Computed values

PBE run on Ag₂BrI (space group #12) finished: mean electron effective mass = 0.18 m_e
PBEsol run on Sr2HfTiO6 (space group Pmm2), +0.75% uniaxial strain along [100] finished: mean electron effective mass = 1.37 m_e
mBJ run on OsSnSe (space group #31) finished: mean electron effective mass = 0.66 m_e
r2SCAN+D3(BJ)-ATM run on MgZnO₂ (space group #164) finished: mean electron effective mass = 0.35 m_e
optB88-vdW run on PbI₂ (lead iodide), nanosheet finished: mean electron effective mass = 0.29 m_e
WC run on InGa2Al2N5 (space group R3m) finished: mean electron effective mass = 0.19 m_e
rev-vdW-DF2 run on PbAl₂HfO₆ (space group #123) finished: mean electron effective mass = 0.52 m_e
PBE run on Cs₂TeSe₂ (space group #36) finished: mean electron effective mass = 0.53 m_e
r2SCAN run on Li₂N₂S₃O₃ (space group #5), +2% [100] uniaxial strain, lateral dimensions fixed finished: mean electron effective mass = 2.07 m_e
PBEsol run on Sr₂MgB₂S₆ (space group #12) finished: mean electron effective mass = 0.80 m_e
PBEsol run on Al₂NbSbO₈ (space group #8) finished: mean electron effective mass = 0.60 m_e
PBE run on KLiNb₂O₆ (space group #160), +0.8% (0001) biaxial strain finished: mean electron effective mass = 1.76 m_e
PBE run on c-zirconia finished: mean electron effective mass = 0.82 m_e
LDA run on Mg₂HgZnO₄ (space group #38) finished: mean electron effective mass = 0.20 m_e
LDA run on Hf3S4Se2, sheet (remark: doubtful) finished: mean electron effective mass = 0.40 m_e
LDA run on WMoS₄ (space group #160), -1.2% (0001) biaxial strain finished: mean electron effective mass = 0.52 m_e
PBE+D3 run on Al₂CS (space group #160), -2.4% (0001) biaxial strain finished: mean electron effective mass = 0.33 m_e
LDA run on Si3As4 (space group P-43m) finished: mean electron effective mass = 0.27 m_e
LAK run on In₃GaAlAs₅ (space group #8) finished: mean electron effective mass = 0.05 m_e
LDA run on Sc5InN6 (space group C2/m), +3% biaxial strain in the (001) plane (remark: doubtful: the k-points may have missed a band edge, or a crossing of bands) finished: mean electron effective mass = 0.43 m_e
SCAN run on SnGeSe₂ (space group #11) (remark: doubtful) finished: mean electron effective mass = 0.22 m_e
r2SCAN+D3(BJ) run on Ga₄TeSeS₂ (space group #156) finished: mean electron effective mass = 0.16 m_e
PBEsol run on Au2ZnSiS4 (space group I-42m), at 6 GPa finished: mean electron effective mass = 0.11 m_e
GFN1-xTB (tight binding) run on Si₅GeN₈ (space group #9), -2.4% uniaxial deformation along [100] finished: mean electron effective mass = 0.98 m_e
r2SCAN run on Ga3Al2P5 (space group R3m) finished: mean electron effective mass = 0.36 m_e
LDA run on TaNbN2 (space group C2), -3.6% uniaxial strain along [100] (remark: doubtful: the gap is so narrow that the bands may be inverted) finished: mean electron effective mass = 0.47 m_e
PBEsol run on Ba₂PbHf₃O₉ (space group #123) finished: mean electron effective mass = 0.89 m_e
PBEsol run on SnGeSi₂O₈ (space group #35), (100) plane strained biaxially by +1.6%, remaining dimensions unchanged finished: mean electron effective mass = 0.28 m_e
LDA run on SnGeSiO₆ (space group #3) finished: mean electron effective mass = 0.47 m_e
PBE+D3 run on PbGeF₈ (space group #12) finished: mean electron effective mass = 0.79 m_e
SCAN run on InGa₂Al₂Sb₅ (space group #44) finished: mean electron effective mass = 0.04 m_e
PW91 run on InGa₂P₃ (space group #36) finished: mean electron effective mass = 0.08 m_e